Simulation summary

crystal & space group & system & theory & remark & result \\
\hline
WSi$_2$ (tungsten disilicide) & I4/mmm & S$_{i}$ migration, at the top of the highest barrier on the 3D diffusion pathway, 4 Si and 2 W neighboring S & r2SCAN & - & vibrational energy ħω of S in the fixed host (lower of two modes across the path) 36 meV; vibrational energy ħω of S in the fixed host (higher of two modes across the path) 43 meV \\
OH-terminated anatase TiO$_2$(001) (4.7 terminal OH nm⁻²) & - & Si atom (bonded to H and 3 Cl, and to O of the surface) of intact adsorbed SiHCl3, areal coverage of 0.78 per square nanometer & r2SCAN ΔSCF on r2SCAN+rVV10 geometries & not checked against measurements; the real surface's full reconstruction is left out & core-level Si 2p3/2 binding-energy shift (relative to Si bonded to H and 3 Cl in gaseous SiHCl3) -1.45 eV; initial-state part of the Si 2p3/2 shift (relative to Si bonded to H and 3 Cl in gaseous SiHCl3) -0.07 eV; final-state (screening) part of the Si 2p3/2 shift (relative to Si bonded to H and 3 Cl in gaseous SiHCl3) -1.38 eV \\
cubic scandia & Ia$\bar{3}$ & Ni$_{Sc}$, at the 8a Wyckoff position with 6 O nearest neighbours, average distance 2.12 Å & r2SCAN with HSE06 band edges & less sure for a partly filled d or f shell; the host's gap may be too narrow; this method missed its lab check & transition level above valence band (+1/0) 1.72 eV; transition level below conduction band (+1/0) 3.98 eV; transition level above valence band (0/-1) 1.96 eV; transition level below conduction band (0/-1) 3.73 eV; transition level above valence band (-1/-3) 5.28 eV; transition level below conduction band (-1/-3) 0.41 eV \\
initial complex formed by NiCl$_2$ and SiH$_2$Cl$_2$ en route to Ni(SiHCl$_2$)Cl and HCl via gas-phase silylation & - & in the S = 1 spin state & ωB97X-D3(BJ) & - & Ni-Cl distance (bond that the reaction breaks) 2.13 Å; Ni-Cl Mayer bond order (bond that the reaction breaks) 0.93; H-Si distance (bond that the reaction breaks) 1.47 Å; H-Si Mayer bond order (bond that the reaction breaks) 0.95; Ni-Si distance (bond that the reaction forms) 3.52 Å; Ni-Si Mayer bond order (bond that the reaction forms) 0.00 \\
SiCl$_3$N(CH$_3$)$_2$(a) → SiCl$_2$N(CH$_3$)$_2$(a) + Cl(a) on Ti$_5$Si$_3$(0001)-Si/Ti & - & - & rev-vdW-DF2 & not checked against measurements; the program warned about an electronic state & reaction energy (each species adsorbed separately) -4.01 eV \\
SiO$_2$ layer on the 4H-SiC(11$\bar{2}$0) surface & - & Si vacancy (charge +2; 5.3 Å into the 4H-SiC from the interface; nearest its centre are C at 0.5 Å, C at 1.6 Å and C at 1.6 Å) in a stack & PBEsol on HSE06 geometries & atoms' shifts narrowly missed their lab check; one small model of the interface; atoms move off their sites & initial-state Si 2p binding-energy shift caused by the defect (mean over 2 atoms 3.1 Å from the defect's centre, the lower in value of 2 sorts there) 0.75 eV; initial-state Si 2p binding-energy shift caused by the defect (mean over 2 atoms 3.1 Å from the defect's centre, the higher in value of 2 sorts there) 0.88 eV; initial-state Si 2p binding-energy shift caused by the defect (mean over 3 atoms 3.2 Å from the defect's centre) 1.26 eV; initial-state C 1s binding-energy shift caused by the defect (one atom 3.5 Å from the defect's centre) 1.09 eV \\
m-hafnia & - & Lu$_{Hf}$–Ta$_{Hf}$, charge -1, spin 1/2, about C1 symmetry, nucleus: Lu with 7 O at 2.15 to 2.35 Å, part of the defect, 3.3 Å from the atom with the most spin & r2SCAN on HSE06 geometries & - & net spin on the atom (in its Voronoi cell) 0.001 electrons \\
amorphous In-Zn oxide (In:Zn = 1:1) & - & O atom (bonded to 2 In and 2 Zn; to 1 In and 2 Zn without the defect; 2.86 Å from the defect) at interstitial H (charge -1; as H on metal; nearest metals In at 1.8 Å, In at 1.9 Å, Zn at 2.9 Å, Zn at 3.0 Å and Zn at 3.2 Å) & r2SCAN & not checked against measurements; a learned potential made the glass; usually not the lowest form at this charge; without the cell's charged background, about 0.2 eV higher per unit of positive charge; with the core hole its sign may differ & initial-state O 1s binding-energy shift (relative to its element's mean in the defect-free film) -0.03 eV; initial-state O 1s binding-energy shift (relative to the same atom without the defect) -0.11 eV \\
wurtzite-type ZnO(0001) layer contacted on both sides by grounded CoAl(110) electrodes & - & 8 cation planes thick, CsCl-type CoAl strained to fit the film, single domain & LDA on r2SCAN+rVV10 geometries & the same calculation in HSE06 missed its lab check; an interface reacted; carriers spilled into the film in r2SCAN+rVV10, so barriers and fields reflect a pinned band edge, not the interface & electron barrier (interface that the polarization points away from) -1.00 eV; electron barrier (interface that the polarization points toward) -0.05 eV; hole barrier (interface that the polarization points away from) 1.75 eV; hole barrier (interface that the polarization points toward) 0.80 eV \\
RuO4 adsorbed on Ru/Si-terminated CsCl-type RuSi(110) precovered with 7.2 CH3 per nm² & - & 0.97 nm² cell & r2SCAN+rVV10//rev-vdW-DF2 & the same calculation in rev-vdW-DF2 missed its lab check on clean surfaces; the surface itself rearranges; an adsorbed state may be short-lived & adsorption energy (negative if bound) -5.17 eV; change in adsorption energy from the clean surface (positive if weaker) 0.27 eV \\
TaAs (tantalum arsenide) & I4$_1$md & suspended 1.62 nm diameter [110]-oriented nanowire, 58 atoms/cell, cell formula Ta$_{29}$As$_{29}$ & r2SCAN & partly reconstructed from the ideal cut; a lower structure may have been missed & density of states at the Fermi level 0.423 states/(eV atom) \\
GaN (gallium(III) nitride) & P6$_3$mc & Mn substituting for Ga at an undissociated basal screw dislocation, Burgers vector 1/3⟨11-20⟩, line along ⟨11-20⟩, core structure: shuffle set, in the middle of a six-membered ring, one defect per 12.7 Å of line & HSE06 on r2SCAN geometries & not checked against measurements & transition level above the bulk valence band (0/-1, in the bulk) 1.62 eV \\